Calculated properties

LAK on r2SCAN geometries run on non-crystalline In–Ga–Zn oxide with [In]:[Ga]:[Zn] = 3:2:1, O atom (bonded to 1 In and 2 Ga at 1.88 to 2.13 Å), defect-free, melt-quenched sample 2 (remark: such values missed their lab check; a learned potential made the glass) finished: ¹⁷O C_Q = 3.31 MHz
r2SCAN run on amorphous In-Zn oxide (In:Zn = 1:2), O atom (bonded to 2 In and 2 Zn; 3.92 Å from the defect) at an O vacancy holding one H (charge +1; as H on metal; the missing O was bonded to 2 In and 2 Zn; nearest metals Zn at 2.0 Å, Zn at 2.1 Å, In at 2.1 Å, In at 2.4 Å and Zn at 3.4 Å) (remark: such values missed their lab check; a learned potential made the glass) finished: ¹⁷O C_Q = -1.91 MHz, η (EFG) = 0.54
HSE06 run on self-trapped holes (a peroxide at charge +2) in amorphous InGaZnO4 (cooled at 3 K/ps), on atoms within a few Å of an O site at the top of the valence band, originally bonded to Ga at 1.86 Å, Zn at 1.88 Å, In at 2.10 Å, Zn at 2.15 Å, Fermi level at the conduction band minimum, against the perfect film (remark: a learned potential made the glass; not checked against measurements, and a related check on crystals missed; a single hole may be bound too weakly; one site in one model) finished: formation energy of the defect in the +1 charge state = 2.15 eV
CCSD(T)//ωB97X-D3(BJ) run on electron-induced heterolytic cleavage TiCl3I → TiCl3⁺ + I⁻ in the gas phase (remark: not checked against measurements; some of this molecule's thresholds have a large triples correction) finished: minimum energy thermochemically required for the reaction at 0 K = 8.41 eV
r2SCAN-D4/SMD//B3LYP-D4 run on the aqueous oxidation of the Si-H bond of Si-H at a corner of a ten-atom cage cut from silicon and capped with H, as on a (111) face (a cluster model of silicon) by peracetic acid, 3 further explicit waters, etchant at 1 mol/L, one-step oxidation (remark: this method missed its lab check) finished: free energy of the pre-reaction complex with respect to the isolated reactants at 25 °C = 24.1 kJ mol⁻¹, Gibbs free energy of activation relative to the separated reactants at 25 °C (Si–O and H–O forming, Si–H and O–O breaking, 4 H transferred) = 70.3 kJ mol⁻¹, relative Gibbs energy of the post-reaction complex (25 °C, separated reactants as zero) = -373.7 kJ mol⁻¹
PBEsol run on perovskite SrTiO3 with 6 Ca for Sr in 8 formula units, one quasi-random cell, stress-free, space group P42mc (remark: not checked against measurements) finished: wavenumber of the lowest-lying optic mode at the Brillouin-zone centre (40-atom cell, no LO–TO splitting) = 81 cm^-1, highest Γ-point optical phonon frequency (40-atom cell, without LO-TO splitting) = 809 cm^-1
r2SCAN+rVV10 run on rhombohedral Sb2Te3, interstitial nitrogen atom (N_i) finished: r_min(N–Te), charge state q = -1 = 2.07 Å, r_min(N–Sb), charge state q = -3 = 2.09 Å
HSE06 run on one added water molecule (whole or as two hydroxyls) in amorphous Ga-Zn oxide (Ga:Zn = 2:1), at a site beside a void where it rests at charge 0 as two hydroxyls, with O bonded to Zn at 2.03 Å, Zn at 2.10 Å, Zn at 2.11 Å, and O bonded to Ga at 1.88 Å, Zn at 2.09 Å (remark: a learned potential made the glass; not checked against measurements, and a related check on crystals missed; one site in one model) finished: energy difference ΔE (two hydroxyls minus intact molecule) = -0.26 eV
r2SCAN-D4//ωB97X-D3(BJ) run on gaseous Hf(MeCp)Me(OMe)⁻, singlet, anion of: methoxo(methyl)(methylcyclopentadienyl)hafnium (remark: more diffuse functions might bind the anion more) finished: S–T gap E_triplet − E_singlet (without ZPVE) = 0.28 eV
RPBE//r2SCAN+rVV10 run on OH-terminated amorphous SiO2 (4.1 OH/nm²), reaction O-H* + O-Ru(EtCp)* → (O)2Ru* + EtCpH (later ligand exchange; following O-H* + Ru(EtCp)(dmpd) → O-Ru(EtCp)* + Hdmpd; the grafted Ru is bonded to one O and one OH of the surface; dmpd = 2,4-dimethylpentadienyl), slab model with a 1.45 nm² lateral cell (remark: not checked against measurements; may be largely strain; one patch of a glass that a learned potential made) finished: reaction energy to the separated products = 3.12 eV, reaction energy with products still adsorbed = 0.81 eV, desorption energy of the gaseous product = 2.31 eV
r2SCAN+rVV10 run on one Nb atom on free-standing pristine monolayer 1H-WSe2, where it lands, in a periodic sheet of 81 atoms finished: highest occupied level relative to vacuum on the atom side = -4.07 eV, absolute LUMO level on the vacuum scale, atom side = -3.40 eV
LAK run on W2As3 [C2/m, No. 12], r²SCAN geometry, b < c < a setting finished: ratio λ/⟨σ⟩ of mean free path to direction-averaged conductivity (constant λ) = 30.8 ×10⁻¹⁶ Ω m²